DFT results

Ti(CH3CH(CH2)O) adsorbed on Si/Ti-terminated C54-TiSi2(131) (axes a < b < c) by rev-vdW-DF2 => minimum adsorbate–surface Ti–Si distance 2.53 Å, minimum Ti-Ti bond length between adsorbate and surface 2.87 Å, minimum adsorbate–surface O–Ti distance 1.92 Å, r_max(Ti–C), adsorbate-internal bonds 2.58 Å, d_C–C of the adsorbed species 1.51 Å, Ti–O bond distance in the adsorbate 1.98 Å